First-principles data

MACE-MPA-0 (machine-learned potential) gives CaPtGe2 (R-3m) a bulk modulus of 65 GPa.
DFT (r2SCAN) gives Ga4IrRh (P4/mmm, tetragonal) a density of 9.453 g/cm³, a mean distance to the nearest neighbour of 2.536 Å, a lattice constant a of 4.162 Å, a lattice constant c of 5.820 Å and a mean distance from the Ga site to its 4 nearest neighbours of 2.539 Å.
MS-PBEl predicts that Mn2CrB6 (P6/mmm) has a density of states within about 0.2 eV of the Fermi level of 0.358 states/eV per atom, a spin polarisation near the Fermi level of -8.86 % and a largest spin moment on one atom of 1.911 μB.
hybrid DFT (HSE06) predicts that Fe4Ta4TiV3 (P2/m, monoclinic) has an energy of formation of 0.2 eV/atom.
DFT (LDA) gives Cu4NiCd (P4/mmm) an energy of formation of 0.1 eV/atom.
DFT-PBEsol gives AlRe5 (Cmmm, orthorhombic) (remark: without LO-TO splitting) a top optical phonon of 333 cm-1.
PET-OMat-S (machine-learned potential) gives Li3NbS2Se2 (Cmm2, orthorhombic) an energy of formation of -1.1 eV/atom.
rev-vdW-DF2 predicts that S2Te2VW (P-6m2, hexagonal) (FM ordering) has a lattice constant a of 3.345 Å, a lattice constant c of 12.79 Å, a density of 7.425 g/cm³ and a mean distance to the nearest neighbour of 2.562 Å.
TM predicts that CsCdBiBr6 (P312) has a volume of 41 Å³/atom.
r²SCAN+D3(BJ) predicts that ClIZr (P1, triclinic) (Cm ordering) has an energy relative to the C2/m order of 37.91 meV/atom.
DFT-PBEsol predicts that Ag3Pt4 (I4/mmm, tetragonal) has a lowest optical phonon at the zone centre (negative if imaginary) of 38.65 cm⁻¹.
DD-r²SCANH gives C8H5ClN4 (P-1, triclinic) (+0.5% equibiaxial strain in (001)) a calculated smallest direct gap of 5.399 eV.